According to r2SCAN+rVV10 shifted to the HSE06 gap, Sr5Bi2Sb2 in Cmce has a theoretical optical absorption onset relative to Eg of 0.47 eV, a photon energy hν at the 10 per micron onset of direct absorption of 2.19 eV, an optical absorption coefficient for vertical transitions at a wavelength of 589 nm of 7.1 per μm and a maximum theoretical PV efficiency for a 0.5-micrometer-thick absorber (direct absorption only) of 4.2 %. According to r2SCAN+rVV10, Na4Ca2SiAs4 in Cc has a 3p-projected electron count per Si site in the occupied bands of 2.6, a 4s-projected electron count per As site in the occupied bands of 1.7, an occupied As 4s band center relative to the valence band maximum of -9.79 eV, a 4p-projected electron count per As site in the occupied bands of 4.5 and an occupied As 4p band center relative to the valence band maximum of -1.60 eV. At the r²SCAN level, Sr2AgIn6 in C2/m shows a mean Bader charge on strontium atoms of 1.34 e, a mean Bader charge on silver atoms of -0.56 e and a mean Bader charge on indium atoms of -0.35 e. At the r2SCAN+rVV10 shifted to the HSE06 gap level, C18H24N6NiS4 in C2 shows a photon energy hν at the 1 per micron onset of direct absorption of 2.92 eV, a theoretical optical absorption onset relative to Eg of 0.07 eV, a photon energy hν at the 10 per micron onset of direct absorption of 2.96 eV, an optical absorption coefficient for vertical transitions at a wavelength of 589 nm of 0.00 per μm and a maximum theoretical PV efficiency for a 0.5-micrometer-thick absorber (direct absorption only) of 4.5 %. At the r²SCAN level, Th2Pd in I4/mcm shows an Im ε_inter at ħω = 3 eV of 9.8 and an Im ε_inter at ħω = 5 eV of 7.3. According to r2SCAN+rVV10, C8H16Cl2O2Pt in C2/c has an energy above the hull (EAH) of 161 meV atom⁻¹, a crystal binding energy relative to isolated atoms of 4.20 eV atom⁻¹, a density ρ of 2.35 g/cm3 and an E_form (SOC) of -0.282 eV atom⁻¹. At the r2SCAN+rVV10 level, C14H11F2N3S in P-1 shows an energy above the hull (EAH) of 334 meV atom⁻¹, a crystal binding energy relative to isolated atoms of 5.02 eV atom⁻¹ and a density ρ of 1.58 g/cm3. At the r²SCAN level, Zr3MnAl3Si2 in P-62m shows a shear modulus of elasticity of 77.8 GPa, a Young's modulus of 194 GPa, a Poisson ratio of 0.25, a density ρ of 5.11 g/cm3, a bulk modulus (K) of 127 GPa and an A^U of 0.36. According to r²SCAN, YCu3S3 in P-31m has an electron DOS mass mde of 2.5 m_e, a 300 K effective density of conduction-band states NC of 9.8e+19 per cm³, an energy offset of the second conduction band from the first of 0.03 eV, a mh of 0.65 m_e, a density-of-states mass md* for holes of 1.2 m_e and a NV (300 K) of 3.3e+19 per cm³. At the r2SCAN+rVV10 level, Ba12Pd5Pt in C2/m shows a Ba 5d contribution to N(EF) in states per eV per Ba atom of 0.46, a Pd 4d contribution to N(EF) in states per eV per Pd atom of 0.025 and a Pt 5d contribution to N(EF) in states per eV per Pt atom of 0.027. At the r²SCAN level, Pa3UN7 in Cmcm shows a dNN(U–N) of 2.15 angstrom and a dNN(Pa–N) of 2.25 angstrom. At the HSE level, Tl2YInCl6 in R3 shows a theoretical direct band gap of 3.55 eV, a theoretical band-gap energy (incl. SOC) of 3.33 eV and a theoretical minimum direct band gap with spin-orbit coupling of 3.40 eV.